First-principles data

Task: estimate the r2SCAN+rVV10 result for a polar tetragonal (P4mm) BaTiO3(001) slab between the (001) faces of two short-circuited platinum electrodes (17 cation planes thick, ending in BaO, fcc Pt strained to fit the film, abrupt single-domain model, with La in place of all the outermost cations at its top interface, polarized away from the top interface, reached by spontaneous reversal from the opposite polarity) (remark: not checked against measurements).
Answer: shift of the top interface's electron barrier from the stoichiometric interface's (with the stoichiometric capacitor polarized the opposite way) -0.02 eV

Q: What does PBEsol on r2SCAN+rVV10 geometries give for a shorted capacitor of polar (Pca21) Hf0.5Zr0.5O2 (001) between Mo(110) electrodes (8 cation planes thick, ordered alloy, bcc Mo strained to fit the film, single domain, polarization counted from cubic fluorite, with Sn in place of all the outermost cations at its top interface, polarized toward the top interface) (remark: not checked against measurements; an interface reacted)?
A: The top-interface CBO shift from the stoichiometric-interface value is 0.28 eV.